DFT results

parallel bilayer of Bi2Se3 in AbCaB BcAbC stacking, bottom-up stacking notation, uppercase anions; DFT (LDA) (remark: not checked against measurements); energy relative to AbCaB CaBcA stacking 148.25 meV per unit cell; interlayer distance between facing atomic planes 3.435 Å